BN (space group Fmm2), sheet, 4 layers by DFT-LDA -> electron affinity 2.43 eV; vs experimental value: BN (cubic, F-43m): electron affinity = -0.3 eV
Hf2ZrTiS8 (space group P2/m) by DFT-LDA (remark: doubtful: it includes the strain energy of another functional's geometry) -> E_f -1.61 eV per atom